Formula; Space group; experiment; Theory; Formation energy [eV atom⁻¹]
tetragonal CsSnBr3; -; -; r2SCAN+rVV10; -1.35
MoP2Se2; P6_3/mmc, #194; -; r2SCAN+D4; -0.43
CaBi2SnI4; P-3m1, #164; -; r2SCAN+rVV10; -0.86
Li2CoO3; C2/m, #12; -; r2SCAN+U; -1.68
OsIrAl2; Fm-3m, #225; -; DFT (r2SCAN); -0.79
Re2Pt; Cmcm, #63; -; DFT (r2SCAN); -0.19
Zr2N; P42/mnm; -; DFT (r2SCAN); -1.38
SbF3; C2/c; SbF3 (orthorhombic, Ama2): formation enthalpy = -915.5 kJ/mol (298 K); r2SCAN+rVV10; -2.47
Cd3SbI3; Pm, #6; -; r2SCAN+rVV10; -0.45
YAgSn2; P4/mmm, #123; -; DFT (r2SCAN); -0.43
K2LiP; Cmcm, #63; -; r2SCAN+rVV10; -0.51
H4BIO4; P2_1, #4; -; r2SCAN+D4; -1.26
SrGa2O4; Fd-3m, #227; -; hybrid DFT (HSE06); -2.09
LaYBi2; R-3m, #166; -; r2SCAN+rVV10; -1.22
BiThN; P4/nmm, #129; -; DFT (r2SCAN); -1.36
CaAgCl3; R-3c, #167; -; r2SCAN+rVV10; -1.91
Rb2KZrOF5; I4mm, #107; -; DFT (r2SCAN); -3.35
Ra2Mg; I4/mmm, #139; -; DFT (r2SCAN); 0.02
Pt2AlSbO8; Imm2; -; DFT (r2SCAN); -1.47
MgCoH3; Pm-3m; -; DFT (r2SCAN); -0.21
CaNiPF; P4/nmm, #129; -; DFT (r2SCAN); -2.13
Li2CaBi2; I4/mmm, #139; -; DFT (r2SCAN); -0.68
RbCuCdI6; P2, #3; -; r2SCAN+rVV10; -0.60
CdGaAsS; R3m, #160; -; DFT (r2SCAN); -0.62